Simulation summary

SnTe5(01-13) surface (P-3m1, no. 164) by r2SCAN+rVV10 -> E_surf 0.3 J/m²
HoCrO3 (Pnma), (301) surface by DFT (r2SCAN) (remark: may be polar) -> E_surf 1.9 J/m²
CaPt2Zn4(211) surface (P4_2/mnm, no. 136) by DFT (r2SCAN) -> E_surf 1.1 J/m²
KSrTbWO6 (F-43m), (110) surface by DFT (r2SCAN) -> E_surf 1.2 J/m²
ZrPd2Cu(110) surface (I4/mmm, no. 139) by DFT (r2SCAN) -> E_surf 2.0 J/m²
K2TiO3(221) surface (Cmcm, no. 63) by DFT (r2SCAN) -> E_surf 0.6 J/m²
defect chalcopyrite ZnGa2S4 (I-4), (101) surface by r2SCAN+rVV10 (remark: may be polar) -> E_surf 0.7 J/m²
Ca2Pd5As2(001) surface (P4/mmm, no. 123) by DFT (r2SCAN) -> E_surf 0.8 J/m²
BiIn2Te3(010) surface (Immm, no. 71) by RPBE -> E_surf 0.1 J/m²
Al2CS(110) surface (I-42d, no. 122) by DFT (r2SCAN) -> E_surf 1.6 J/m²
KNd2NbO6(011) surface (P2_1/c, no. 14), another cut of the same face by DFT (r2SCAN) -> E_surf 0.8 J/m²
V2GeN (P63/mmc), (10-11) surface by DFT (r2SCAN) -> E_surf 1.6 J/m²
CeRu3B2(10-10) surface (P6/mmm, no. 191) by DFT (r2SCAN) (remark: perhaps lowered by a distortion) -> E_surf 2.1 J/m²
YCu4Ga(010) surface (Cmmm, no. 65) by DFT (r2SCAN) -> E_surf 1.4 J/m²
Ni3Al15Ge4(310) surface (Im-3m, no. 229), spin-unpolarized by DFT (r2SCAN) -> E_surf 1.3 J/m²
HgO2(001) surface (C2/m, no. 12) by DFT (r2SCAN) -> E_surf 0.4 J/m²
Sc6Co5 (Immm), (001) surface by DFT (r2SCAN) -> E_surf 1.5 J/m²
MgNi4Zn8(310) surface (I4/mmm, no. 139), spin-unpolarized by DFT (r2SCAN) -> E_surf 1.5 J/m²
InCl3(001) surface (C2/m, no. 12) by DFT (r2SCAN) -> E_surf 0.0 J/m²
Ca2AgInTe4 (I-42m), (001) surface by r2SCAN+rVV10 -> E_surf 0.4 J/m²
Zr4Nb3N8(-212) surface (P-1, no. 2) by DFT (r2SCAN) -> E_surf 1.4 J/m²
Pd5InAl2(010) surface (Cmmm, no. 65) by DFT (r2SCAN) -> E_surf 1.3 J/m²
Sc2TiPt3(110) surface (P4/mmm, no. 123) by DFT-PBEsol -> E_surf 1.4 J/m²
Lu2UO6(013) surface (Immm, no. 71) by DFT (r2SCAN) -> E_surf 1.0 J/m²